First-principles data

formula	symmetry	system	functional	ground-state partial charge on oxygen from Bader analysis [e]	O Bader charge variation ΔQ with respect to the perfect lattice [e]
alpha-quartz SiO2	P3221	As on Si's site next to Ge on Si's site, charge +1, atom: O with 1 As at 1.68 Å and 1 Ge at 1.80 Å, 1.7 Å from the defect	r²SCAN	-1.19	0.44